DFT results

| Compound | Symmetry | Method | Remark | Result |
|---|---|---|---|---|
| orthorhombic SnZr<sub>3</sub>S | Pnma, #62 | r2SCAN | - | electrons per atom (filled shells, Zr 4d) 3.2; band centre from the Fermi level (filled shells, Zr 4d) -2.30 eV; electrons per atom (filled shells, Sn 5s) 1.3; band centre from the Fermi level (filled shells, Sn 5s) -8.12 eV; electrons per atom (filled shells, Sn 5p) 3.0; band centre from the Fermi level (filled shells, Sn 5p) -2.89 eV |
| trigonal Al<sub>8</sub>HfY<sub>3</sub> | P3m1, #156 | r2SCAN | - | states at the Fermi level per eV per atom of its element (Y 4d) 0.76; states at the Fermi level per eV per atom of its element (Hf 5d) 0.99; states at the Fermi level per eV per atom of its element (Al 3p) 0.18 |
| orthorhombic Ru<sub>6</sub>Nb<sub>5</sub>Ge | Immm, #71 | r2SCAN | - | unscreened plasma energy of free electrons 3.12 eV; least unscreened plasma energy over polarisations 2.55 eV; lowest plasmon 23.58 eV; sunlight absorbed by an opaque piece 40 %; daylight through a 10 nm film 12 %; width of hyperbolic range 0.00 eV |
| monoclinic Ni<sub>8</sub>FeB<sub>2</sub> | C2/m, #12 | r2SCAN | - | resistivity times mean free path along worst axis 18.9 ×10⁻¹⁶ Ω m² |
| Pd3Pt3Al2 | Pmmm | r2SCAN | - | states at Fermi level with spin-orbit coupling 0.74 per eV per atom |
| Fe5Co3 | P4/mmm | r2SCAN | - | interband ε2 (3 eV) 18; interband ε2 (5 eV) 5.2 |
| trigonal Sn<sub>3</sub>Sr<sub>9</sub>N<sub>2</sub> | P-3m1, #164 | r2SCAN | - | resistivity times mean free path along worst axis 54.7 ×10⁻¹⁶ Ω m²; spin polarisation of current -19 % |
| rhombohedral AcCsSeS | R3m, #160 | r2SCAN+rVV10 shifted to the HSE06 gap | - | refractive index at 589 nm (across c) 2.24; refractive index at 589 nm (along c) 2.17 |
| monoclinic Cs₂TaI₄Cl₂ | C2/m, no. 12 | r2SCAN+rVV10 | - | mean electron mass 4.60 m_e |
| monoclinic OsNd<sub>2</sub>NaO<sub>6</sub> | P2<sub>1</sub>/c, #14 | r2SCAN shifted to the HSE06 gap | 4f levels left out | onset of direct absorption at 1 per μm 2.79 eV; computed onset above band gap 0.12 eV; onset of direct absorption at 10 per μm 3.07 eV; direct absorption at 589 nm 0.00 per μm; efficiency of an ideal solar cell 0.5 μm thick by direct absorption 5.8 % |
| tetragonal LaOTeSe<sub>2</sub> | P4/nmm, #129 | r2SCAN | - | elastic constant (C11) 122 GPa; elastic constant (C12) 70.9 GPa; elastic constant (C13) 29.5 GPa; elastic constant (C33) 92.4 GPa; elastic constant (C44) 19.2 GPa; elastic constant (C66) 51.9 GPa |
| orthorhombic AgCeKTe<sub>4</sub> | Pmmn, #59 | r2SCAN+rVV10 | - | mean Bader basin volume (K) 21.1 Å³; mean Bader basin volume (Ag) 21.3 Å³; mean Bader basin volume (Ce) 21.6 Å³; mean Bader basin volume (Te) 37.5 Å³ |